First-principles data

r²SCAN+rVV10 gives InCdBr₃ (Pnma, orthorhombic) a formation energy of -0.93 eV/atom. r²SCAN+rVV10 gives the (0001) surface of Nb₂AlLiSe₄Cl₃ (R3, rhombohedral) a work function of 5.53 eV. DFT-r2SCAN gives Ti16Cu11P16Te8 (P-3m1) a volume of 17.2 Å³/atom. r²SCAN+rVV10, against HSE06's band edges gives interstitial H in GaAl6Sb7 (I-4m2) a defect's deepest level, from the nearer band edge of 0.55 eV, a defect's donor level, below the conduction-band bottom of 1.03 eV, a defect's acceptor level, above the valence-band top of 0.55 eV and a formation energy of interstitial H⁺ at the valence-band top of 1.38 eV. DFT-r2SCAN predicts that Ni₃Nb₄Ge₇ (F222, orthorhombic) has a shear modulus of 73 GPa and a Young's modulus of 190 GPa. DFT-PBEsol gives Li2PbGeTe4 (I-42m) a formation energy of -0.44 eV/atom. DFT-r2SCAN predicts that ordered TiGe₀.₅Si₁.₅ (C2, monoclinic) (remark: −0.25 eV and −0.55 eV on other faces) has an adsorption energy of H by r2SCAN of -0.22 eV. DFT-HSE06 gives SnPbP₄N₈ (Pc, monoclinic) a calculated least direct gap of 3.90 eV and a calculated band gap with spin-orbit coupling of 3.40 eV.